Relaxed structures from a DFT study of Bi on Mo's site in free-standing monolayer 2H-MoSe2

They can include metastable forms and reference structures, such as a clean host or a free molecule. Learned potentials proposed many of the starting structures, and made any amorphous part.

A slab (BiMo35Se72, charge -2, net moment 1 μB), relaxed in rev-vdW-DF2:
108
Lattice="19.8217 0 0 -9.9108 17.1661 0 0 0 19" pbc="T T F"
Se 0 2.192 7.745
Se -8.011 16.069 7.742
Se 8.014 16.071 7.746
Se 6.612 1.905 7.832
Se 9.911 1.906 7.83
Se 13.211 1.905 7.832
Se 4.956 4.774 7.832
Se 8.259 4.768 7.83
Se 11.563 4.768 7.83
Se 14.866 4.773 7.832
Se -1.67 4.864 7.811
Se 1.671 4.864 7.811
Se 6.606 7.63 7.83
Se 9.911 7.629 7.83
Se 13.216 7.63 7.83
Se -3.305 7.657 7.82
Se 0 7.67 7.822
Se 3.305 7.657 7.82
Se -4.933 10.476 7.82
Se -1.643 10.495 7.821
Se 1.644 10.495 7.821
Se 4.933 10.476 7.82
Se 8.255 10.488 7.832
Se 11.567 10.488 7.832
Se -6.534 13.288 7.811
Se -3.268 13.331 7.821
Se 0 13.342 7.821
Se 3.269 13.331 7.822
Se 6.535 13.288 7.811
Se -4.864 16.181 7.812
Se -1.628 16.2 7.82
Se 1.628 16.2 7.82
Se 4.864 16.181 7.811
Se 3.292 1.9 7.858
Se 16.531 1.9 7.858
Se 9.911 13.366 7.858
Bi 0.003 -0.001 9.499
Mo 4.96 2.864 9.5
Mo 8.262 2.861 9.5
Mo 11.56 2.861 9.5
Mo 14.863 2.864 9.5
Mo -1.683 3.005 9.5
Mo 1.685 3.004 9.5
Mo 6.609 5.725 9.5
Mo 9.911 5.722 9.5
Mo 13.213 5.725 9.5
Mo -3.313 5.775 9.5
Mo 0 5.785 9.5
Mo 3.313 5.775 9.5
Mo -4.949 8.587 9.5
Mo -1.653 8.605 9.5
Mo 1.653 8.605 9.5
Mo 4.949 8.587 9.5
Mo 8.257 8.58 9.5
Mo 11.565 8.58 9.5
Mo -6.566 11.41 9.5
Mo -3.285 11.432 9.5
Mo 0 11.444 9.5
Mo 3.285 11.432 9.5
Mo 6.567 11.41 9.5
Mo 9.911 11.439 9.5
Mo -8.15 14.206 9.5
Mo 8.152 14.206 9.5
Mo -4.9 14.273 9.5
Mo -1.632 14.295 9.5
Mo 1.632 14.295 9.5
Mo 4.901 14.274 9.5
Mo -6.467 17.123 9.5
Mo -3.253 17.148 9.501
Mo 3.254 17.148 9.5
Mo 6.467 17.122 9.5
Mo 0 17.158 9.5
Se 3.292 1.9 11.143
Se 16.531 1.9 11.142
Se 9.911 13.366 11.143
Se 6.612 1.905 11.169
Se 9.911 1.906 11.171
Se 13.211 1.905 11.169
Se 4.956 4.774 11.169
Se 8.259 4.768 11.171
Se 11.563 4.768 11.171
Se 14.866 4.773 11.169
Se -1.67 4.864 11.189
Se 1.67 4.863 11.19
Se 6.606 7.63 11.171
Se 9.911 7.629 11.171
Se 13.216 7.63 11.171
Se -3.305 7.657 11.181
Se 0 7.67 11.179
Se 3.305 7.657 11.181
Se -4.933 10.476 11.181
Se -1.643 10.495 11.18
Se 1.644 10.495 11.18
Se 4.933 10.476 11.181
Se 8.255 10.488 11.169
Se 11.567 10.488 11.169
Se -6.534 13.288 11.189
Se -3.268 13.331 11.179
Se 0 13.342 11.18
Se 3.269 13.331 11.179
Se 6.535 13.288 11.189
Se -4.864 16.181 11.189
Se -1.628 16.2 11.181
Se 1.628 16.2 11.181
Se 4.864 16.181 11.189
Se 0 2.191 11.255
Se -8.012 16.07 11.258
Se 8.015 16.071 11.254
